{"compound": "Ba2TcO4", "space_group": "I4/mmm", "method": "DFT (r2SCAN)", "electron effective mass mn* (density of states) [m_e]": 1.9, "NC (300 K) [cm^-3]": 6.5e+19, "gap to the next-higher conduction band in the same spin channel [eV]": 0.06, "hole effective mass mh* [m_e]": 2.0, "valence band DOS mass [m_e]": 4.0, "hole effective density of states (Nv) at room temperature [cm^-3]": 2e+20}
{"compound": "Al2(HPO3)3·4H2O", "space_group": "P21", "method": "DFT (r2SCAN)", "electron effective mass mn* (density of states) [m_e]": 2.5, "NC (300 K) [cm^-3]": 9.9e+19, "energy separation to the next conduction band [eV]": 0.51, "hole effective mass mh* [m_e]": 17, "valence band DOS mass [m_e]": 13, "hole effective density of states (Nv) at room temperature [cm^-3]": 1.2e+21}
{"compound": "C12H15Cl2CoN4O", "space_group": "P-1", "method": "r²SCAN+rVV10", "electron effective mass mn* (density of states) [m_e]": 9.1, "NC (300 K) [cm^-3]": 6.9e+20, "energy separation to the next conduction band [eV]": 0.03, "hole effective mass mh* [m_e]": 41, "valence band DOS mass [m_e]": 16, "hole effective density of states (Nv) at room temperature [cm^-3]": 1.7e+21}
{"compound": "RbPbYO3", "space_group": "P21/m", "method": "r²SCAN+rVV10", "electron effective mass mn* (density of states) [m_e]": 1.9, "NC (300 K) [cm^-3]": 6.8e+19, "energy separation to the next conduction band [eV]": 0.04, "hole effective mass mh* [m_e]": 2.7, "valence band DOS mass [m_e]": 4.5, "hole effective density of states (Nv) at room temperature [cm^-3]": 2.4e+20}
{"compound": "Ba6Te5S", "space_group": "C2/m", "method": "r²SCAN+rVV10", "electron effective mass mn* (density of states) [m_e]": 1.0, "NC (300 K) [cm^-3]": 2.5e+19, "energy separation to the next conduction band [eV]": 0.36, "hole effective mass mh* [m_e]": 0.72, "valence band DOS mass [m_e]": 1.5, "hole effective density of states (Nv) at room temperature [cm^-3]": 4.5e+19}
{"compound": "LaMgH5", "space_group": "Cmcm", "method": "DFT (r2SCAN)", "electron effective mass mn* (density of states) [m_e]": 0.86, "NC (300 K) [cm^-3]": 2e+19, "energy separation to the next conduction band [eV]": 0.73, "hole effective mass mh* [m_e]": 0.63, "valence band DOS mass [m_e]": 1.0, "hole effective density of states (Nv) at room temperature [cm^-3]": 2.5e+19}
{"compound": "RbLiCdSe2", "space_group": "I-4m2", "method": "r²SCAN+rVV10", "electron effective mass mn* (density of states) [m_e]": 0.21, "NC (300 K) [cm^-3]": 2.5e+18, "energy separation to the next conduction band [eV]": 1.63, "hole effective mass mh* [m_e]": 0.91, "valence band DOS mass [m_e]": 1.7, "hole effective density of states (Nv) at room temperature [cm^-3]": 5.7e+19}
{"compound": "Ce3GeO8", "space_group": "I-42m", "method": "DFT (r2SCAN)", "electron effective mass mn* (density of states) [m_e]": 48, "NC (300 K) [cm^-3]": 8.3e+21, "energy separation to the next conduction band [eV]": 0.00, "hole effective mass mh* [m_e]": 2.4, "valence band DOS mass [m_e]": 6.8, "hole effective density of states (Nv) at room temperature [cm^-3]": 4.4e+20}
{"compound": "GdY3O6", "space_group": "C2", "method": "DFT (r2SCAN)", "electron effective mass mn* (density of states) [m_e]": 0.60, "NC (300 K) [cm^-3]": 1.2e+19, "gap to the next-higher conduction band in the same spin channel [eV]": 0.34, "exchange splitting between the conduction band minima of the two spin channels [eV]": 0.00, "hole effective mass mh* [m_e]": 6.0, "valence band DOS mass [m_e]": 6.6}
{"compound": "CaZn(AsO4)F", "space_group": "C2/c", "method": "DFT (r2SCAN)", "electron effective mass mn* (density of states) [m_e]": 0.43, "NC (300 K) [cm^-3]": 7e+18, "energy separation to the next conduction band [eV]": 1.83, "hole effective mass mh* [m_e]": 3.4, "valence band DOS mass [m_e]": 6.4, "hole effective density of states (Nv) at room temperature [cm^-3]": 4.1e+20}
{"compound": "La2MgVO6", "space_group": "R-3", "method": "r²SCAN+U", "electron effective mass mn* (density of states) [m_e]": 8.7, "NC (300 K) [cm^-3]": 6.5e+20, "gap to the next-higher conduction band in the same spin channel [eV]": 0.00, "exchange splitting between the conduction band minima of the two spin channels [eV]": 0.70, "hole effective mass mh* [m_e]": 13, "valence band DOS mass [m_e]": 15}
{"compound": "Er(SeO3)F", "space_group": "P21/c", "method": "DFT (r2SCAN)", "electron effective mass mn* (density of states) [m_e]": 3.0, "NC (300 K) [cm^-3]": 1.3e+20, "energy separation to the next conduction band [eV]": 0.00, "hole effective mass mh* [m_e]": 3.3, "valence band DOS mass [m_e]": 8.0, "hole effective density of states (Nv) at room temperature [cm^-3]": 5.6e+20}
{"compound": "ordered SrTe0.25S0.75", "space_group": "R-3m", "method": "r²SCAN+rVV10", "electron effective mass mn* (density of states) [m_e]": 1.0, "NC (300 K) [cm^-3]": 2.5e+19, "energy separation to the next conduction band [eV]": 0.80, "hole effective mass mh* [m_e]": 1.2, "valence band DOS mass [m_e]": 2.3, "hole effective density of states (Nv) at room temperature [cm^-3]": 8.9e+19}
{"compound": "K2MnZr3S8", "space_group": "R3m", "method": "r²SCAN+rVV10", "electron effective mass mn* (density of states) [m_e]": 2.1, "NC (300 K) [cm^-3]": 7.6e+19, "gap to the next-higher conduction band in the same spin channel [eV]": 0.00, "hole effective mass mh* [m_e]": 2.3, "valence band DOS mass [m_e]": 4.9, "hole effective density of states (Nv) at room temperature [cm^-3]": 2.8e+20}
{"compound": "C4H4N2OS", "space_group": "P21/c", "method": "r²SCAN+rVV10", "electron effective mass mn* (density of states) [m_e]": 2.2, "NC (300 K) [cm^-3]": 8.3e+19, "energy separation to the next conduction band [eV]": 0.00, "hole effective mass mh* [m_e]": 14, "valence band DOS mass [m_e]": 12, "hole effective density of states (Nv) at room temperature [cm^-3]": 9.9e+20}
{"compound": "CaMoSbO6", "space_group": "C2/c", "method": "r²SCAN+U", "electron effective mass mn* (density of states) [m_e]": 6.7, "NC (300 K) [cm^-3]": 4.3e+20, "gap to the next-higher conduction band in the same spin channel [eV]": 0.00, "hole effective mass mh* [m_e]": 8.7, "valence band DOS mass [m_e]": 8.5, "hole effective density of states (Nv) at room temperature [cm^-3]": 6.2e+20}
{"compound": "Na3Y2NpSe6", "space_group": "C2/m", "method": "r²SCAN+rVV10", "electron effective mass mn* (density of states) [m_e]": 1.3, "NC (300 K) [cm^-3]": 3.8e+19, "gap to the next-higher conduction band in the same spin channel [eV]": 0.27, "hole effective mass mh* [m_e]": 3.6, "valence band DOS mass [m_e]": 4.8, "hole effective density of states (Nv) at room temperature [cm^-3]": 2.7e+20}
{"compound": "Zr9VO20", "space_group": "P1", "method": "r²SCAN+U", "electron effective mass mn* (density of states) [m_e]": 7.7, "NC (300 K) [cm^-3]": 5.4e+20, "gap to the next-higher conduction band in the same spin channel [eV]": 0.63, "exchange splitting between the conduction band minima of the two spin channels [eV]": 0.82, "valence band DOS mass [m_e]": 13, "hole effective density of states (Nv) at room temperature [cm^-3]": 1.2e+21}
{"compound": "perovskite YGaO3", "space_group": "Pnma", "method": "DFT (r2SCAN)", "electron effective mass mn* (density of states) [m_e]": 0.48, "NC (300 K) [cm^-3]": 8.2e+18, "energy separation to the next conduction band [eV]": 1.67, "hole effective mass mh* [m_e]": 3.8, "valence band DOS mass [m_e]": 4.8, "hole effective density of states (Nv) at room temperature [cm^-3]": 2.7e+20}
{"compound": "Lu2SnAt2", "space_group": "R-3m", "method": "r²SCAN+rVV10", "electron effective mass mn* (density of states) [m_e]": 2.2, "NC (300 K) [cm^-3]": 8.3e+19, "energy separation to the next conduction band [eV]": 1.80, "hole effective mass mh* [m_e]": 0.61, "valence band DOS mass [m_e]": 1.4, "hole effective density of states (Nv) at room temperature [cm^-3]": 4e+19}
{"compound": "C13H12FNO4", "space_group": "P-1", "method": "r²SCAN+rVV10", "electron effective mass mn* (density of states) [m_e]": 8.8, "NC (300 K) [cm^-3]": 6.5e+20, "energy separation to the next conduction band [eV]": 0.18, "hole effective mass mh* [m_e]": 5.2, "valence band DOS mass [m_e]": 5.5, "hole effective density of states (Nv) at room temperature [cm^-3]": 3.2e+20}
{"compound": "Dy2O3 (dysprosium sesquioxide)", "space_group": "P-3m1", "method": "DFT (r2SCAN)", "electron effective mass mn* (density of states) [m_e]": 1.3, "NC (300 K) [cm^-3]": 3.6e+19, "energy separation to the next conduction band [eV]": 1.64, "hole effective mass mh* [m_e]": 1.2, "valence band DOS mass [m_e]": 1.2, "hole effective density of states (Nv) at room temperature [cm^-3]": 3.3e+19}
{"compound": "CsTl2Br2Cl", "space_group": "I4/mmm", "method": "r²SCAN+rVV10", "electron effective mass mn* (density of states) [m_e]": 2.2, "NC (300 K) [cm^-3]": 8e+19, "energy separation to the next conduction band [eV]": 0.01, "hole effective mass mh* [m_e]": 0.70, "valence band DOS mass [m_e]": 1.9, "hole effective density of states (Nv) at room temperature [cm^-3]": 6.7e+19}
{"compound": "BiAlO3", "space_group": "P4mm", "method": "DFT (r2SCAN)", "electron effective mass mn* (density of states) [m_e]": 0.34, "NC (300 K) [cm^-3]": 5e+18, "energy separation to the next conduction band [eV]": 4.26, "hole effective mass mh* [m_e]": 0.58, "valence band DOS mass [m_e]": 1.1, "hole effective density of states (Nv) at room temperature [cm^-3]": 3.1e+19}